First-principles data

* a 2-atom Mn cluster on TiN(111), with a full layer of NH in the places of the next N, unreacted with the surface: RPBE (remark: the same calculation in r2SCAN+rVV10 missed its lab check; an idealized termination) energy of the heaped or upright form less the flat-lying form 0.42 eV